Calculated properties

When SnGeTe2 (space group Cm) (+1.2% shear strain between [001] and [010]) is calculated with r²SCAN, the calculated band gap is 0.24 eV.